{"compound": "tetragonal MoAu6Zn", "space_group": "P4/mmm, #123", "method": "AM05", "calculated band-gap energy [eV]": 0.00}
{"compound": "tetragonal MgZr3", "space_group": "I4/mmm, #139", "system": "biaxially strained by +0.75% in the (001) plane", "method": "HSE06", "remark": "doubtful: the average over energy may be far from the value at the Fermi level itself, and can even change the other way", "electronic density of states near the Fermi level (within about 0.2 eV) [states/eV per atom]": 0.575}
{"compound": "rhombohedral Zr2WV3", "space_group": "R-3m, #166", "method": "PET-OMat-S (machine-learned potential)", "c44 [GPa]": 18.83, "Poisson's ratio (Hill)": 0.420, "longitudinal sound velocity vl (polycrystalline) [km s⁻¹]": 4.443, "polycrystalline shear wave velocity [km s⁻¹]": 1.652, "Debye temperature from elastic constants [K]": 216.6}
{"compound": "monoclinic SrAl4S7", "space_group": "C2/c, #15", "system": "uniaxial strain ∥ [010]: +2%", "method": "PET-MAD-S 1.6 (machine-learned potential)", "strain energy per atom [meV atom⁻¹]": 1.708, "σ_uniaxial (tensile > 0) [GPa]": 1.119}